| Crystal | Case | Functional | Remark | log10 of the reaction rate constant k in s⁻¹ at 400 °C, starting from the molecular precursor state beside the bond | log10 of the reaction rate constant k in s⁻¹ at 900 °C, starting from the molecular precursor state beside the bond |
|---|---|---|---|---|---|
| a-Na₂Si₂O₅ | reaction Si-O + HF → Si-F + H-O of one molecule with one Si-O bond, at one 1.67 Å bond picked as typical, with the attacked Si bonded to 4 O, and the leaving O to 2 Si at an angle of 128° to the bond | transition-state theory on r²SCAN+rVV10 | not checked against measurements; a learned potential made the glass; other bonds change too; the search is unsure in glasses with a metal; the highest of 2 saddles; includes the molecule's move from another atom, where it may react more easily; rough, as the saddle's unstable mode wasn't resolved; no tunnelling or back reaction | 0.2 | 5.6 |